First-principles data

We ran DFT-HSE06 on W substituting for Nb in NiNbP2 (P63/mmc) (1 in 8) and found that its substitution energy E_sub is 1.10 eV.
When a zinc substitutional on aluminum (Zn(Al)) (6-fold site) in AlGaMgO4 (No. 8) (1 of 8 replaced) is calculated with DFT-r2SCAN, the substitution energy E_sub is 6.09 eV.
When a manganese substitutional on zirconium (Mn(Zr)) in AlScZr2 (No. 123) (1 of 16 replaced) is calculated with DFT-HSE06, the density of states within about 0.4 eV of the Fermi energy is 0.632 states/eV per atom, the spin polarisation near the Fermi level is 1.28 % and the maximum atom-resolved spin moment is 4.387 Bohr magnetons.
We ran DFT-PBEsol on neutral interstitial lithium (Li(i)) in I4Li2Sn (No. 2) (supercell of 35 atoms) and found that its maximum change in position of a host atom is 0.506 angstrom.
We ran vdW-DF3-opt1 on a neutral gallium-on-aluminum antisite (Ga(Al)) (site 3 of 3) in Al3As7Ga2In2 (No. 8) (relative to the pure elements, supercell of 56 atoms) (remark: doubtful: it includes the strain energy of another functional's geometry) and found that its defect formation energy is 0.42 eV.
When IrO4Ti (No. 31) is calculated with DFT-r2SCAN (remark: doubtful: the average over energy may be far from the value at the Fermi level itself, and can even change the other way), the density of states within about 0.4 eV of the Fermi energy is 0.312 states/eV per atom.
When a neutral scandium-on-rhodium antisite (Sc(Rh)) in AuRh2Sc5 (No. 69) (relative to the pure elements, supercell of 32 atoms) is calculated with r2SCAN+SOC (remark: doubtful: it includes the strain energy of another functional's geometry), the defect formation energy is 3.67 eV.
When P substituting for Se in WSeTe (Pmmn) (1 in 8) is calculated with r2SCAN+rVV10, the lattice constant a is 3.423 angstrom, the cell length b is 13.71 angstrom, the lattice constant c is 5.919 angstrom, the average bond length at the dopant site (3 nearest neighbors) is 2.418 angstrom and the volumetric strain based on volume per atom is -0.918 %.
We ran DFT-HSE06 on a neutral O vacancy (4-fold site) in BaZnS2O8 (P-3) (36-atom cell) and found that its calculated largest energy gap near the Fermi level is 6.259 eV and its calculated energy separation between the highest filled and lowest empty states is 6.259 eV.
When a (001) film of CrRh2 (about 11 Å thick) is calculated with TM, the density of states within about 0.2 eV of the Fermi energy is 1.182 states/eV per atom, the spin polarisation near the Fermi level is 33.57 % and the maximum atom-resolved spin moment is 2.903 Bohr magnetons.
We ran DFT-r2SCAN on ordered BaY2Se2.5S0.5 (No. 12) and found that its density of states within about 0.4 eV of the Fermi energy is 0.371 states/eV per atom and its mixing energy relative to BaY2S3 and BaY2Se3 in the P-3m1 structure is -4.630 meV atom⁻¹.
We ran r2SCAN+rVV10 on the (100) surface of NaMg2AlS4 (I-42m) (15.0 Å film) and found that its valence band maximum below the vacuum level is 6.34 eV.